First-principles data

Crystal; Space group; Case; Method; Remark; Result
amorphous Ga-Zn oxide (Ga:Zn = 5:1); -; "Zn atom (with a share of the trapped electrons; neighbours O at 1.94, 2.05 and 2.31 Å; nearest metal Ga at 2.49 Å; 3.03 Å from the defect) at interstitial H (charge -1; as a hydroxyl; nearest metals Ga at 2.4 Å, Ga at 2.5 Å, Ga at 2.5 Å, Ga at 2.6 Å and Zn at 2.6 Å)"; HSE06 on r2SCAN geometries; "such values missed their lab check; a learned potential made the glass; metals trap two of the electrons; includes a lasting rearrangement of the glass"; "⁶⁷Zn quadrupole coupling constant (C_Q) 31.3 MHz; quadrupolar asymmetry 0.60"
zinc blende ZnSe; -; complex of nitrogen at the selenium position and a selenium-site vacancy, charge -1, atom: Zn with 1 N at 1.91 Å and 2 Se at 2.46 Å, 1.9 Å from the defect; r2SCAN ΔSCF; such values missed their lab check, which had only other elements; "Zn 2p core-level shift relative to the perfect crystal -0.18 eV; Zn 2p initial-state CLS vs. defect-free bulk -0.24 eV; core-hole screening component of the zinc 2p XPS chemical shift vs. the defect-free crystal 0.06 eV"
Ti on Al's site in a stack of amorphous Al2O3 between Mo(110) electrodes with 6.2 more O per nm²; -; 9.4 Å from the electrode's outer plane at interface 2, in the amorphous Al2O3, at a site bonded to 4 O, 8.9×10¹³ per cm²; r2SCAN; one site in one model; nearest-neighbor distance of the Ti atom, to O 1.780 Å
ZrSiO4; I41/amd; La on Zr's site next to La on Zr's site, charge -1, spin 1/2, about Cs symmetry, nucleus: O with 1 Si at 1.60 Å, 1 Zr at 2.14 Å and 1 La at 2.53 Å, 2.44 Å from the atom with the most spin; DD-PBE0 on HSE06 geometries; -; "isotropic hyperfine interaction with the oxygen-17 nucleus -13.2 MHz; electron–nuclear dipolar coupling constant T for ¹⁷O (A∥ = A_iso + 2T) -32.3 MHz; ¹⁷O nuclear quadrupole coupling e²Qq/h 4.05 MHz; Voronoi atomic spin population ρ 0.189 electrons"
zinc blende InP; F-43m, #216; complex of magnesium at the indium position and a phosphorus-on-indium antisite defect, charge -1, C1 symmetry, local vibrational mode: the 12th highest of 14 found about its light atoms, in a phonon gap; r2SCAN; further local modes may be missing; "fractional contribution of the defect's magnesium atom to the kinetic energy of the mode 0.24; fractional contribution of the defect's phosphorus atom to the kinetic energy of the mode 0.20; proportion of the vibrational mode's kinetic energy localised on one phosphorus atom 2.26 Å from the defect's phosphorus 0.13; proportion of the vibrational mode's kinetic energy localised on one phosphorus atom 2.23 Å from the defect's phosphorus 0.09; fractional contribution to the mode kinetic energy from a P neighbour 2.56 Å away from the Mg of the defect 0.03; proportion of the vibrational mode's kinetic energy localised on one phosphorus atom 2.28 Å from the defect's phosphorus 0.03"
aqueous cleavage of the Si-O bond of SiF-O at a bridgehead of the cage Si(OSiH2O)3SiH (a cluster model of SiO2) by F⁻; -; 3 further explicit waters, etchant at 1 mol/L, an alternative to the lowest path found, associative path; ωB97M-V/C-PCM//B3LYP-D4; this method missed its lab check; activation free energy at 25 °C (largest rise from the reactants or any earlier minimum) 54.7 kJ mol⁻¹
CH3N(CH3)CHCH(ads) → N(CH3)2(ads) + C2H2(ads) on NiAl(100) with Al termination; -; -; rev-vdW-DF2; this method missed its lab check; forward barrier E_a,fwd, referenced to the adsorbed reactant 0.60 eV
hydroxylated α-Al2O3(0001), with 15.3 bridging OH per nm²; -; "reaction O-H* + Ge2H6 → O-GeH3* + GeH4 (first ligand exchange; GeH3 = germyl), 1.37 nm² cell"; transition-state theory on r2SCAN+rVV10; this method missed its lab check on barriers; "log10(r/s⁻¹) per free site from the gas at 1 Torr and 100 °C -17.2; log10(r/s⁻¹) per free site from the gas at 1 Torr and 200 °C -13.3; log10(r/s⁻¹) per free site from the gas at 1 Torr and 300 °C -10.7; log10(r/s⁻¹) per free site from the gas at 1 Torr and 400 °C -8.9; log10 of the first-order rate constant in s⁻¹ for barrier crossing from the adsorbed state at 100 °C -10.9; log10 of the first-order rate constant in s⁻¹ for barrier crossing from the adsorbed state at 200 °C -6.1"
W on the Ni site at the (011) twin boundary in MnP-type NiSi; -; 3.01 solute atoms per nm²; LAK + Landauer transport; "the same calculation in r2SCAN missed its lab check on pure metals' clean boundaries; may not be converged"; "excess specific resistance relative to the clean boundary 0.39 fΩ m²; areal resistance 2.27 fΩ m²; average electron reflection coefficient 56.0 %; specific Landauer conductance (per unit area) 0.2464 ×10¹⁵ S/m²"
IrO2; P42/mnm; Ti on Ir's site; r2SCAN; not checked against measurements; Ti impurity formation energy, referenced to bulk Ti and bulk Ir -6.68 eV
AlF3 in amorphous form; -; ligand transfer F* + AlH(CH3)2 → H* + AlF(CH3)2, which hands H to a top Al atom (originally bonded to 5 F), 1.39 nm² cell; HSE06-D3(BJ)//r2SCAN+rVV10; "not checked against measurements; one site of one small amorphous model"; "energy of the most strongly bound state found relative to the separated reactants -2.22 eV; ΔE from the most strongly bound state found to the isolated products 2.06 eV"
cadmium selenide CdSe; P63mc, #186; I replacing Se at the I_2 fault, (0001) plane,, charge +1, relative to its site in the bulk on the polar fault's lower-energy side; PBEsol on rescaled r2SCAN geometries (VASP); "not checked against measurements; uncertain by about 0.01 eV from the potential step across the fault"; "site energy at 0.4 Å from the fault center toward the anion face (cubic stacking) 0.019 eV; segregation energy in a cubic-stacked layer 3.1 Å from the fault centre towards the cation face 0.044 eV; segregation energy E_seg (negative if favourable) in locally hexagonal stacking, 4.0 Å from the fault centre on the anion-face side 0.004 eV"
4H-SiC; P63mc; B on C's site next to Ga on Si's site, 4H polytype, charge -1, spin 1/2, on the hexagonal site of Si and the quasi-cubic site of C, about Cs symmetry, nucleus: B with 3 Si at 1.91 Å and 1 Ga at 2.12 Å, part of the defect and with the most spin; DD-PBE0 on HSE06 geometries; -; "¹¹B Fermi contact term A_iso 16.6 MHz; dipolar hyperfine coupling T of ¹¹B (A∥ = a_iso + 2T) 26.8 MHz; ¹¹B quadrupolar coupling constant C_Q 2.44 MHz; Voronoi atomic spin population ρ 0.407 electrons"
InAlP2 (P-4m2) containing 1.4×10²¹ Be atoms/cm³ in place of 12.5% of the In atoms; -; ordered alloy, periodic array of neutral dopants, at the undoped r2SCAN lattice, no spin-orbit coupling; r2SCAN; the same calculation in HSE06 missed its lab check; theoretical doped-minus-undoped band gap difference using the host-like band edges 0.024 eV
zirconium boride ZrB2; P6/mmm, #191; Bi impurity, rich limits set by the pure elements or spontaneous vacancies, ignoring other compounds; PBEsol on r2SCAN geometries; "the same calculation in r2SCAN missed its lab check; may not be converged with the cell's size; this route is in doubt"; "Zr-rich equilibrium activation enthalpy of diffusion via V_Zr, with its most stable site as the zero of energy 10.69 eV; equilibrium activation energy for diffusion by the Zr vacancy mechanism, relative to its most stable site (B-rich limit) 7.45 eV"
a single Al adatom at a B step (with a triangular microfacet), with Zn in every second site of its edge, of Al(111); -; -; transition-state theory on r2SCAN+rVV10; "this method missed its lab check on barriers; the adatom is metastable, as it's lower once it enters or rearranges the surface; the added element's arrangement is assumed; the prefactor is assumed, and may be tenfold off; only a scale, as the barrier is under 3 kT"; "exchange rate per path for step descent at 25 °C 3.5e+12 s⁻¹; exchange rate per path for step descent at 100 °C 3.5e+12 s⁻¹; exchange rate per path for step descent at 250 °C 3.5e+12 s⁻¹; exchange rate per path for step descent at 400 °C 3.5e+12 s⁻¹"